O vacancy with added 2 H near the interface of amorphous SiO2 on amorphous InGaZnO4 (model 2), 0.5 angstroms inside the InGaZnO4 (amorphous) from interface 1 / r2SCAN (remark: one site in one model; the glass itself may hold the carrier; the passivant doesn't stay bonded at the defect; a nearby site is lower; a lower state of another sort isn't counted; includes a wider rearrangement of the stack; an unsure charge correction; the same calculation in HSE06 missed its lab check) / thermodynamic transition level ε(+4/+2) relative to the valence band maximum of amorphous InGaZnO4: 1.24 eV
an O vacancy with 2 N in place of 2 O beside it near the interface of amorphous Al2O3 on amorphous InGaZnO4, 1.5 Å into the amorphous InGaZnO4 from interface 1 / TASK (remark: one site in one model; the same calculation in HSE06 missed its lab check) / thermodynamic transition level ε(+2/0) relative to the valence band maximum of amorphous InGaZnO4: 1.41 eV